r²SCAN+rVV10 run on KZnAs [P-6m2, No. 187], (0001) surface plane (remark: may be polar) finished: specific surface energy = 0.92 J/m²
r²SCAN+U run on Mg₄VO₅ [R-3m, No. 166], (01-12) surface plane (remark: may be polar) finished: specific surface energy = 2.63 J/m²